formula	space group	system	theory	remark	work function [eV]
SnGeSb$_4$Te$_8$	Pm, monoclinic	atomically thin sheet, N = 2 layers	PBEsol+D3	doubtful	5.2
Y$_6$AsN$_2$S$_2$(110) slab	C2/m, monoclinic	5.3 Å thick layer	DFT (LDA)	-	3.1
CrAl$_3$	-	(0001)-oriented film, roughly 9 Å in thickness, outermost Al sites occupied by Zn	DFT (PBEsol)	-	4.4
CaY$_3$(0001) slab	P6$_3$/mmc, hexagonal	11.4 Å thick layer	DFT (r2SCAN)	-	3.1